{"formula": "H adatom on Ir(111) already carrying 15.5 Zn atoms/nm²", "case": "simulation cell of 1.03 nm² in the surface plane", "xc": "rev-vdW-DF2", "shortest bond from adsorbate H to surface Zn [Å]": 1.89}